Calculated properties

Within PBEsol, Sc7V (P-6m2) is found to have a density of states within about 0.2 eV of the Fermi level of 1.840 states/eV per atom, a spin polarisation near the Fermi level of 12.05 % and a largest spin moment on one atom of 1.277 μB.
CrMo2N4V (P-6m2) (strained +5.4% in shear between [11-20] and [0001]) was studied in WC, where its density of states within about 0.2 eV of the Fermi level equals 0.469 states/eV per atom.
PdSi2Zr (Pmn21) was studied in PBE, where its density of states within about 0.2 eV of the Fermi level equals 0.271 states/eV per atom.
Within PBE, fluorite-type lutetium dihydride ((111)-plane biaxial strain: +1%, cell clamped out of plane) is found to have a density of states within about 0.2 eV of the Fermi level of 0.194 states/eV per atom, a mean Fermi velocity of 7.161 10⁵ m/s, an energy relative to the unstrained cell of 1.598 meV/atom and a mean in-plane stress, positive in tension of 2.316 GPa.
CNNb2 (R-3m) was studied in LDA, where its density of states within about 0.2 eV of the Fermi level equals 0.317 states/eV per atom and its mean Fermi velocity equals 7.341 10⁵ m/s.
Within PBE, Pt3Zn3AlGe (Amm2) is found to have a density of states within about 0.2 eV of the Fermi level of 0.363 states/eV per atom.
Ba2IrO6Ta (P4/mmm) was studied in rSCAN, where its density of states within about 0.2 eV of the Fermi level equals 0.137 states/eV per atom.
Measurements on MnNiSb (half-Heusler, F-43m) at ambient pressure find an ordered moment of 3.85 μB (for Mn, spin moment only, XMCD sum rules). Within r2SCAN, C1b MnNiSb (5 GPa) is found to have a density of states within about 0.2 eV of the Fermi level of 0.226 states/eV per atom, a mean Fermi velocity of 8.914 10⁵ m/s, a spin polarisation near the Fermi level of 82.76 % and a largest spin moment on one atom of 3.829 μB.
PdPt (R-3m) (at the lattice parameters of PdNi) was studied in PBEsol, where its density of states within about 0.2 eV of the Fermi level equals 1.308 states/eV per atom and its mean Fermi velocity equals 4.766 10⁵ m/s.
In experiments on Co (phase not stated), the ordered moment is 1.71 μB (for Co, net of 3d and 4s parts, neutron diffraction). Within PBEsol, Co (cobalt) (I4/mmm) is found to have a density of states within about 0.2 eV of the Fermi level of 1.324 states/eV per atom, a mean Fermi velocity of 3.407 10⁵ m/s, a spin polarisation near the Fermi level of -78.07 % and a largest spin moment on one atom of 1.711 μB.
Li2InPb (Fm-3m) was studied in LDA (remark: doubtful), where its density of states within about 0.2 eV of the Fermi level equals 0.403 states/eV per atom and its mean Fermi velocity equals 10.30 10⁵ m/s.
Within PBE, VSi3C4 (P3m1) (on the lattice of ZrSi3C4) (remark: doubtful) is found to have a density of states within about 0.2 eV of the Fermi level of 0.203 states/eV per atom and a spin polarisation near the Fermi level of 39.66 %.
In experiments on Fe (Im-3m), the Young's modulus is 197 GPa (298 K). In experiments on Fe (α, Im-3m), the shear modulus is 82 GPa (293 K). Fe (iron) (Fm-3m) was studied in PBEsol (remark: doubtful), where its density of states within about 0.2 eV of the Fermi level equals 1.632 states/eV per atom, its mean Fermi velocity equals 3.708 10⁵ m/s, its shear modulus (Hill average) equals 193.0 GPa, its Young's modulus (Hill average) equals 481.7 GPa, its elastic constant C11 equals 471.9 GPa and its elastic constant C12 equals 241.3 GPa.
InBAsSb (Pmm2) was studied in PBE, where its density of states within about 0.2 eV of the Fermi level equals 0.459 states/eV per atom and its mean Fermi velocity equals 6.390 10⁵ m/s.
Within LDA, S3TaTeZr (P3m1) (at the lattice parameters of TaMoS3Te) is found to have a density of states within about 0.2 eV of the Fermi level of 0.707 states/eV per atom.
Within optB88-vdW, A15 Zr3Au (Pm-3n) (+1% biaxial strain in the (110) plane) is found to have a density of states within about 0.2 eV of the Fermi level of 1.134 states/eV per atom.
Ba2NbSnO6 (P4/mmm) was studied in PBE (remark: doubtful), where its density of states within about 0.2 eV of the Fermi level equals 0.134 states/eV per atom.
Ce3In (Pm-3m) was studied in r2SCAN, where its density of states within about 0.2 eV of the Fermi level equals 1.709 states/eV per atom, its mean Fermi velocity equals 1.587 10⁵ m/s, its spin polarisation near the Fermi level equals 51.13 % and its largest spin moment on one atom equals 1.066 μB.
S2Se2SnZr (Cm) ((100) plane strained biaxially by +1.2%) was studied in PBE+D3(BJ) (remark: doubtful), where its density of states within about 0.2 eV of the Fermi level equals 0.189 states/eV per atom.
TaTe4W (P-6m2) was studied in LDA, where its density of states within about 0.2 eV of the Fermi level equals 0.562 states/eV per atom.
Within optB88-vdW, rock-salt HfB (Fm-3m) is found to have a density of states within about 0.2 eV of the Fermi level of 0.566 states/eV per atom, a mean Fermi velocity of 6.689 10⁵ m/s, a shear modulus (Hill average) of 90.31 GPa, a Young's modulus (Hill average) of 231.0 GPa, an elastic constant C11 of 399.9 GPa and an elastic constant C12 of 61.25 GPa.
Within LAK, Nb3Ta3PtAl (R3) (+2.25% biaxial strain in the (0001) plane, other dimensions held) is found to have a density of states within about 0.2 eV of the Fermi level of 1.093 states/eV per atom.
CrMoN2 (P-3m1) ((0001) plane strained biaxially by -1.5%) was studied in PBE (remark: doubtful), where its density of states within about 0.2 eV of the Fermi level equals 0.657 states/eV per atom, its mean Fermi velocity equals 4.582 10⁵ m/s, its energy relative to the unstrained cell equals 8.633 meV/atom and its mean in-plane stress, positive in tension equals -10.52 GPa.
PdGeO2 (R-3m) was studied in PW91, where its density of states within about 0.2 eV of the Fermi level equals 0.619 states/eV per atom and its mean Fermi velocity equals 2.488 10⁵ m/s.
Within r2SCAN, NbO2 (I41/amd) (-1.5% biaxial strain in the (001) plane) is found to have a density of states within about 0.2 eV of the Fermi level of 0.216 states/eV per atom, an energy relative to the unstrained cell of 12.74 meV/atom and a mean in-plane stress, positive in tension of -12.06 GPa.
Within PBE, Ag3Bi3AuSb (Pmm2) (on the lattice of Ag3In3AuSb) is found to have a density of states within about 0.2 eV of the Fermi level of 0.323 states/eV per atom.
Within r2SCAN, HfN3TaTi (P3m1) is found to have a density of states within about 0.2 eV of the Fermi level of 0.376 states/eV per atom.
Within r2SCAN, PtTe (P63/mmc) is found to have a density of states within about 0.2 eV of the Fermi level of 0.522 states/eV per atom and a mean Fermi velocity of 6.899 10⁵ m/s.
Within LDA, alpha-tin (Fd-3m) is found to have a density of states within about 0.2 eV of the Fermi level of 0.059 states/eV per atom.
B1 cadmium telluride was studied in AM05, where its density of states within about 0.2 eV of the Fermi level equals 0.433 states/eV per atom and its mean Fermi velocity equals 5.742 10⁵ m/s.
NbMoPt2 (Pm) (+1% biaxial strain in the (001) plane) was studied in LAK, where its density of states within about 0.2 eV of the Fermi level equals 0.787 states/eV per atom.
Within LDA, LuN (Fm-3m) (+0.8% biaxial strain in the (001) plane) is found to have a density of states within about 0.2 eV of the Fermi level of 0.048 states/eV per atom, an energy relative to the unstrained cell of 2.034 meV/atom and a mean in-plane stress, positive in tension of 3.702 GPa.